formula  case  theory  remark  interatomic distance between bonded O and C atoms [angstrom]  acceptor···H separation in the H bond accepted from O–H [angstrom]  height along the surface normal, measured from the adsorbate-free slab's topmost heavy atom [angstrom]
clean amorphous HfO2 surface  O atom (in C2H3O2; bonded to C; accepting an H bond from O) of reacted acetic acid (split into C2H3O2 (on Hf) and H (on O)), coverage 0.84 per nm²  r²SCAN+rVV10  one small patch, and a learned potential made the glass; other products may be lower  1.22  1.63  1.5